First-principles data

Q: What does HISS give for the Ag_Si defect in 4H-SiC (at a hexagonal (h) Si lattice site, total spin moment 1 μB in the -2 charge state and 0 μB in the -3 charge state, a metastable rather than ground state in the -3 charge state) (remark: such values missed their lab check)?
A: The relaxation energy (charge -2, from the geometry of charge -3) is 0.30 eV, the Huang Rhys factor (charge -2, from the geometry of charge -3) is 4.0, the effective phonon energy (charge -2, along the -2/-3 configuration coordinate) is 65 meV, the relaxation energy (charge -3, from the geometry of charge -2) is 0.31 eV, the Huang Rhys factor (charge -3, from the geometry of charge -2) is 4.0 and the effective phonon energy (charge -3, along the -2/-3 configuration coordinate) is 68 meV.

Task: estimate the HSE06 result for the As_O defect in β-Ga2O3 (C2/m, no. 12) (4-fold Ga-coordinated O site, mean distance 2.01 Å, total magnetic moment 1 μB for q = +4 and 0 μB for q = +3) (remark: it has rearranged away from the named sites; one charge is never the lowest (negative U); an unsure charge correction; such values missed their lab check).
Answer: relaxation energy (charge +4, from the geometry of charge +3) 1.62 eV and relaxation energy (charge +3, from the geometry of charge +4) 1.49 eV

Q: What does HSE06 give for the v_Ga defect in InGaZnO4 (P2/m, no. 10) (ordered cation arrangement, net magnetization 1 μB (q = -2), 0 μB (q = -3)) (remark: one charge is never the lowest (negative U); the same atoms are lower as another defect; such values missed their lab check)?
A: The relaxation energy (charge -2, from the geometry of charge -3) is 0.79 eV, the Huang Rhys factor (charge -2, from the geometry of charge -3) is 27, the effective phonon energy (charge -2, along the -2/-3 configuration coordinate) is 23 meV, the relaxation energy (charge -3, from the geometry of charge -2) is 1.27 eV, the Huang Rhys factor (charge -3, from the geometry of charge -2) is 36 and the effective phonon energy (charge -3, along the -2/-3 configuration coordinate) is 32 meV.

Q: What does HISS give for the W_Si defect in zinc-blende SiGe (F-43m, no. 216) (chemically ordered alloy, total spin moment of 2 μ_B in the 0 charge state and 1 μ_B in the -1 charge state) (remark: the same atoms are lower as another defect; the spin is unsure; such values missed their lab check)?
A: The relaxation energy (charge 0, from the geometry of charge -1) is 0.05 eV, the Huang Rhys factor (charge 0, from the geometry of charge -1) is 2.0, the effective phonon energy (charge 0, along the 0/-1 configuration coordinate) is 26 meV, the relaxation energy (charge -1, from the geometry of charge 0) is 0.05 eV, the Huang Rhys factor (charge -1, from the geometry of charge 0) is 1.9 and the effective phonon energy (charge -1, along the 0/-1 configuration coordinate) is 26 meV.

Q: What does HSE06 give for the Ag_Ga defect in GaN (overall spin moment 2 μB when the defect charge is 0, 1 μB when it is -1) (remark: such values missed their lab check)?
A: The relaxation energy (charge 0, from the geometry of charge -1) is 0.39 eV, the Huang Rhys factor (charge 0, from the geometry of charge -1) is 8.9, the effective phonon energy (charge 0, along the 0/-1 configuration coordinate) is 34 meV, the relaxation energy (charge -1, from the geometry of charge 0) is 0.41 eV, the Huang Rhys factor (charge -1, from the geometry of charge 0) is 9.1 and the effective phonon energy (charge -1, along the 0/-1 configuration coordinate) is 36 meV.

Q: What does HISS give for a vacancy of O in alpha-quartz SiO2 (P3221) (net spin 0 μB at charge +2 and 1 μB at charge +1) (remark: one charge is never the lowest (negative U); such values missed their lab check)?
A: The relaxation energy (charge +2, from the geometry of charge +1) is 2.41 eV and the relaxation energy (charge +1, from the geometry of charge +2) is 3.07 eV.

Q: What does HISS give for the v_Ge–H_i center in Ge (overall spin moment 0 μB when the defect charge is -1, 1 μB when it is -2) (remark: the spin is unsure; such values missed their lab check)?
A: The relaxation energy (charge -1, from the geometry of charge -2) is 0.08 eV, the Huang Rhys factor (charge -1, from the geometry of charge -2) is 8.2, the effective phonon energy (charge -1, along the -1/-2 configuration coordinate) is 10 meV, the relaxation energy (charge -2, from the geometry of charge -1) is 0.11 eV, the Huang Rhys factor (charge -2, from the geometry of charge -1) is 10 and the effective phonon energy (charge -2, along the -1/-2 configuration coordinate) is 11 meV.

Task: estimate the DD-r2SCAN result for the Te_O defect in m-ZrO2 (4-fold Zr-coordinated O site, mean distance 2.21 Å, total magnetic moment 0 μB for q = +4 and 1 μB for q = +3) (remark: it has rearranged away from the named sites; one charge is never the lowest (negative U); an unsure charge correction; such values missed their lab check).
Answer: relaxation energy (charge +4, from the geometry of charge +3) 1.59 eV, Huang Rhys factor (charge +4, from the geometry of charge +3) 43, effective phonon energy (charge +4, along the +4/+3 configuration coordinate) 33 meV, relaxation energy (charge +3, from the geometry of charge +4) 1.36 eV, Huang Rhys factor (charge +3, from the geometry of charge +4) 45 and effective phonon energy (charge +3, along the +4/+3 configuration coordinate) 26 meV

Q: What does HISS give for the Ru_Al defect in alpha-Al2O3 (overall spin moment 1 μB when the defect charge is -4, 0 μB when it is -5) (remark: one charge is never the lowest (negative U); an unsure charge correction; such values missed their lab check)?
A: The relaxation energy (charge -4, from the geometry of charge -5) is 1.36 eV, the Huang Rhys factor (charge -4, from the geometry of charge -5) is 25, the effective phonon energy (charge -4, along the -4/-5 configuration coordinate) is 46 meV, the relaxation energy (charge -5, from the geometry of charge -4) is 1.39 eV, the Huang Rhys factor (charge -5, from the geometry of charge -4) is 25 and the effective phonon energy (charge -5, along the -4/-5 configuration coordinate) is 48 meV.

Task: estimate the HISS result for the Ge_Si–v_N center in β-Si3N4 (N site, CN = 3 (Si), d_avg = 1.73 Å, M = 1 μB (q = 0), 0 μB (q = -1), metastable at q = -1) (remark: such values missed their lab check).
Answer: relaxation energy (charge 0, from the geometry of charge -1) 1.22 eV, Huang Rhys factor (charge 0, from the geometry of charge -1) 32, effective phonon energy (charge 0, along the 0/-1 configuration coordinate) 33 meV, relaxation energy (charge -1, from the geometry of charge 0) 1.23 eV, Huang Rhys factor (charge -1, from the geometry of charge 0) 31 and effective phonon energy (charge -1, along the 0/-1 configuration coordinate) 35 meV

Task: estimate the DD-r2SCAN result for the Fe_Hf defect in monoclinic HfO2 (overall spin moment 6 μB when the defect charge is +2, 5 μB when it is +1) (remark: the same atoms are lower as another defect; the spin is unsure; from an extrapolated curve; such values missed their lab check).
Answer: relaxation energy (charge +2, from the geometry of charge +1) 1.15 eV and Huang Rhys factor (charge +2, from the geometry of charge +1) 35

Q: What does HSE06 give for the Ge_Al defect in AlN (overall spin moment 0 μB when the defect charge is +1, 1 μB when it is 0) (remark: one charge is never the lowest (negative U); from an extrapolated curve; such values missed their lab check)?
A: The relaxation energy (charge 0, from the geometry of charge +1) is 1.19 eV and the Huang Rhys factor (charge 0, from the geometry of charge +1) is 25.

Task: estimate the r2SCAN result for the Ta_i defect in Si (overall spin moment 3 μB when the defect charge is +2, 2 μB when it is +1) (remark: the spin is unsure; such values missed their lab check).
Answer: relaxation energy (charge +2, from the geometry of charge +1) 0.07 eV, Huang Rhys factor (charge +2, from the geometry of charge +1) 2.5, effective phonon energy (charge +2, along the +2/+1 configuration coordinate) 27 meV, relaxation energy (charge +1, from the geometry of charge +2) 0.07 eV, Huang Rhys factor (charge +1, from the geometry of charge +2) 2.4 and effective phonon energy (charge +1, along the +2/+1 configuration coordinate) 28 meV

Q: What does DD-r2SCAN give for the Zr_La defect in A-type La2O3 (overall spin moment 1 μB when the defect charge is 0, 0 μB when it is -1) (remark: such values missed their lab check)?
A: The relaxation energy (charge 0, from the geometry of charge -1) is 0.87 eV, the Huang Rhys factor (charge 0, from the geometry of charge -1) is 27, the effective phonon energy (charge 0, along the 0/-1 configuration coordinate) is 26 meV, the relaxation energy (charge -1, from the geometry of charge 0) is 0.75 eV, the Huang Rhys factor (charge -1, from the geometry of charge 0) is 22 and the effective phonon energy (charge -1, along the 0/-1 configuration coordinate) is 26 meV.

Q: What does r2SCAN give for Cu on C's site in C (Fd-3m) (net spin 2 μB at charge +1 and 3 μB at charge 0) (remark: the spin is unsure; such values missed their lab check)?
A: The relaxation energy (charge +1, from the geometry of charge 0) is 0.13 eV, the Huang Rhys factor (charge +1, from the geometry of charge 0) is 2.7, the effective phonon energy (charge +1, along the +1/0 configuration coordinate) is 47 meV, the relaxation energy (charge 0, from the geometry of charge +1) is 0.15 eV, the Huang Rhys factor (charge 0, from the geometry of charge +1) is 3.0 and the effective phonon energy (charge 0, along the +1/0 configuration coordinate) is 48 meV.

Q: What does HSE06 give for the Pt_Hf defect in HfZrO4 (Pc, no. 7) (overall spin moment 1 μB when the defect charge is -5, 0 μB when it is -6) (remark: it has rearranged away from the named sites; one charge is never the lowest (negative U); an unsure charge correction; such values missed their lab check)?
A: The relaxation energy (charge -5, from the geometry of charge -6) is 1.01 eV, the Huang Rhys factor (charge -5, from the geometry of charge -6) is 34, the effective phonon energy (charge -5, along the -5/-6 configuration coordinate) is 24 meV, the relaxation energy (charge -6, from the geometry of charge -5) is 1.06 eV, the Huang Rhys factor (charge -6, from the geometry of charge -5) is 36 and the effective phonon energy (charge -6, along the -5/-6 configuration coordinate) is 24 meV.